compound	space group	method	calculated band-gap energy [eV]
hexagonal KZnP	P63/mmc, hexagonal	DD-RSH-CAM with spin-orbit coupling	1.96